Calculated properties

With HISS, we obtain for a (1 0 0) slab of Ni2CoMoSi5 (space group No. 119) (3.8 Å thick) (remark: doubtful: it includes the strain energy of another functional's geometry) a surface energy of 1.8 J m⁻². With HSE03, we obtain for a (1 1 0) slab of InSrBa (space group No. 216) (11.5 Å thick) (remark: doubtful: it includes the strain energy of another functional's geometry) a surface energy of 0.4 J m⁻². With DFT (PBEsol), we obtain for the (101) surface of TaRh2 (space group I41/amd) (7.6 Å film) a surface energy of 3.1 J m⁻². With DFT (PBEsol), we obtain for the (010) surface of Mn3Ga2Al (space group Cmmm) (11.4 Å film) a surface energy of 1.8 J m⁻². With r2SCAN meta-GGA, we obtain for a (10-10) slab of In6CuSb2 (space group No. 189) (13.6 Å thick) a surface energy of 0.3 J m⁻². With PET-OMat-S (machine-learned potential), we obtain for the (100) surface of Sr2CuWO6 (space group I4/m) (8.0 Å film) a surface energy of 0.9 J m⁻². With HSEsol, we obtain for a (11-20) slab of GaB2P2Sb (space group No. 156) (3.6 Å thick) (remark: doubtful: it includes the strain energy of another functional's geometry) a surface energy of 0.7 J m⁻². Calculations on a (11-20) slab of AlAg3 (space group No. 166) (4.3 Å thick) with PET-OMAD-S (machine-learned potential) yield a surface energy of 1.2 J m⁻². Calculations on a (0 1 0) slab of Mo2W4C3 (space group No. 8) (18.0 Å thick) with r2SCAN+rVV10 (remark: doubtful: it includes the strain energy of another functional's geometry) yield a surface energy of 3.6 J m⁻². With r2SCAN meta-GGA, we obtain for a (0 0 1) slab of ZnNaKO2 (space group No. 15) (8.9 Å thick) a surface energy of 0.6 J m⁻². Calculations on a (11-20) slab of NiPt2Si4 (space group No. 166) (9.4 Å thick) with DFT (PBEsol) yield a surface energy of 1.5 J m⁻². With r2SCAN+SOC, we obtain for the (11-20) surface of In5N2PAs2 (space group R3m) (5.9 Å film) (remark: doubtful: it includes the strain energy of another functional's geometry) a surface energy of 0.6 J m⁻².